DFT results

| crystal | symmetry | system | functional | remark | result | observed |
|---|---|---|---|---|---|---|
| CuYSrTe₃ | Cmcm, no. 63 | - | r2SCAN+rVV10 | - | bulk modulus 43 GPa | - |
| ZrCeBa₂O₆ | C2/m, no. 12 | - | r2SCAN+U | - | formation energy -3.57 eV per atom | - |
| Sr2Mn3PN3 | Imm2 | - | r²SCAN | - | density 4.66 g/cm³; energy above competing phases 186 meV/atom; cohesive energy 4.14 eV/atom; states at Fermi level 0.13 per eV per atom | - |
| In₂Ni₃Ca | P6/mmm, no. 191 | - | r²SCAN | - | volume 17.4 Å³ per atom | - |
| LaZnGeH | P4/nmm | - | PBE | - | formation energy -0.64 eV per atom | - |
| MoFeB2 | Pnma | - | r²SCAN | - | largest atomic moment 1.98 μB; magnetisation 0.00 T; size of the spin polarisation at Fermi level 0.0 %; lead of parallel spins over the best other order -20 meV per magnetic atom | - |
| GaGd₃Br₃ | Pm3̄m, no. 221 | - | r²SCAN | - | bulk modulus 51 GPa | - |
| neodymium orthoferrite (FeNdO₃) | - | - | r2SCAN+U | 4f moments left out | largest atomic moment 3.93 μB; magnetisation 0.00 T; lead of parallel spins over the best other order -227 meV per magnetic atom | ordered moment = 4.6 μB (orthorhombic perovskite, for Fe, neutron diffraction), saturation magnetisation = 0.0062 T (orthorhombically distorted perovskite) |
| HfAg₂Tl₂Te₄ | C222, no. 21 | - | r2SCAN+rVV10 | - | density 7.54 g/cm³; energy above competing phases 48 meV/atom; cohesive energy 3.53 eV/atom | - |
| V₂Rb₃F₉ | R3m, no. 160 | - | r2SCAN+U | - | volume 16.7 Å³ per atom | - |
| IOF3 | Cm | - | HSE06 | - | computed band gap 4.73 eV | - |
| ZrTiB4 | Pmmm | - | r²SCAN | - | volume 9.5 Å³ per atom | - |
| CsFe2As2 | I4/mmm | no spin | r2SCAN+rVV10 | - | formation energy -0.14 eV per atom | - |
| Rb2NiO2 | I4/mmm | - | r²SCAN | - | bulk modulus 29 GPa | - |
| ThMg₂Se₄ | Cccm, no. 66 | - | r2SCAN+rVV10 | - | formation energy -1.60 eV per atom | - |
| Ta3PoI7 | P3m1 | - | HSE06 | - | computed band gap 1.07 eV | - |